Calculated properties

1. EtOH adsorbed on bare α-Al2O3(0001), adsorbed as the whole molecule, 0.73 per square nanometre: r2SCAN+rVV10 net Bader charge on the adsorbate 0.00 e, vacuum level shift on adsorption -0.53 eV
2. removal of one neutral chlorine atom from gaseous ZrHCl⁻ to leave ZrH⁻: ωB97M-V//ωB97X-D3(BJ) (remark: not checked against measurements) dissociation energy at 0 K 5.63 eV
3. O-doped GaN (P63mc, 2.08% of N sites substituted, 9.2×10²⁰ cm⁻³), periodically repeated neutral dopants, lattice constants fixed at the undoped r2SCAN values, no SOC: LAK on r2SCAN geometries (remark: the same calculation in HSE06 missed its lab check) rise of the absorption edge (undoped host with as many electrons in rigid bands) 1.290 eV, optical effective mass (undoped host with as many electrons in rigid bands) 0.420 m_e, unscreened plasma energy (undoped host with as many electrons in rigid bands) 1.73 eV
4. I adatom overlayer on W(110), surface cell area 1.14 nm²: optB88-vdW//rev-vdW-DF2 mean formation energy per adsorbate (0.9 per nm², against I2(g)) -2.46 eV, mean formation energy per adsorbate (1.8 per nm², against I2(g)) -2.47 eV, mean formation energy per adsorbate (2.6 per nm², against I2(g)) -2.47 eV, mean formation energy per adsorbate (3.5 per nm², against I2(g)) -2.49 eV, mean formation energy per adsorbate (4.4 per nm², against I2(g)) -2.42 eV, mean formation energy per adsorbate (5.3 per nm², against I2(g)) -2.36 eV
5. free-standing (100) slab of nonpolar orthorhombic (Pbcn) ZrO₂ with 5 cation layers, indices defined for lattice constants 5.0, 5.6, 5.2 Å, nothing adsorbed: r2SCAN+rVV10 (remark: not checked against measurements; the Pbcn crystal isn't quite a minimum; it may have no barrier to the lower form; only metastable) mean cation Bader charge in cation layer 1 (counted from the surface, mean of both faces) 2.57 e, mean cation Bader charge in cation layer 2 (counted from the surface, mean of both faces) 2.67 e, mean cation Bader charge in cation layer 3 (counted from the surface, mean of both faces) 2.69 e
6. added Zn atom in a-In₂O₃, net charge +2, mean of the cells: HSE06 on r2SCAN geometries (remark: not checked against measurements; a learned potential made the glass; a lower path may be missing) barrier to migrate 10 Å from its lowest site 1.92 eV
7. Ruddlesden-Popper Sr₃Ti₂O₇ supercell (2 f.u.) containing 1 K on the Sr sublattice and 1 Ta on the Ti sublattice, lowest arrangement found, stress-free, space group Amm2, the ideal Ruddlesden-Popper cell's axes a ≤ b, single domain at 0 K and fixed strain: r2SCAN+rVV10 with PBEsol's Born charges and ε∞ (remark: this method missed its lab check; the cell is polar, so this may be a frozen ferroelectric's response) lowest principal static permittivity 21.0, middle principal static permittivity 120, highest principal static permittivity 128
8. Sn4/Ta(110), energetically best mounded or standing shape: r2SCAN+rVV10 shortest Sn-Sn distance within the cluster 2.92 Å, shortest distance to a surface Ta atom 2.77 Å, net Bader charge on the cluster -0.93 e, net Hirshfeld spin moment on the cluster 0.0 μB, adhesion energy against the free cluster frozen in this shape (positive if bound) 9.36 eV
9. the intermediate in the aqueous cleavage of the Si-C bond of Si(OH)3-CH3 (a cluster model of a low-k organosilicate) by F⁻, 3 further explicit waters, etchant at 1 mol/L, associative path; at this point: adduct: ωB97M-V/SMD//B3LYP-D4 Si-C Wiberg bond order (bond to the leaving group) 0.75, intrinsic atomic orbital charge on the central Si 1.82 e, intrinsic atomic orbital charge on the leaving C -0.93 e, Si-F Wiberg bond order (new bond) 0.43
10. GaInZnO₄ [R3m], silver in an interstitial position, Δμi = 0 for all elements, relative to the elemental phases: r2SCAN with HSE06 band edges (remark: a lower state may be missing; not checked against measurements) formation energy with Fermi level in mid gap 2.71 eV, most stable charge with Fermi level in mid gap 1 e
11. third transition state in the aqueous cleavage of the Si-O bond of Si(OH)3-OB(OH)2 (a cluster model of borosilicate glass) by HF2⁻, 3 further explicit waters, etchant at 1 mol/L, associative path; at this point: Si-O breaks: ωB97M-V/SMD//B3LYP-D4 Si-O Wiberg bond order (bond to the leaving group) 0.20, intrinsic atomic orbital charge on the central Si 1.95 e, intrinsic atomic orbital charge on the leaving O -0.73 e
12. wurtzite-type Al₀.₇₅Sc₀.₂₅N with lanthanum substituted on 8.33% of the cation sites, (0001) film, εxx = εyy = -1%, single SQS cell (Al₃₂Sc₁₂La₄N₄₈): GGA-PBEsol (remark: not checked against measurements) static permittivity perpendicular to c (at fixed strain) 11.38, static permittivity along c (at fixed strain) 15.23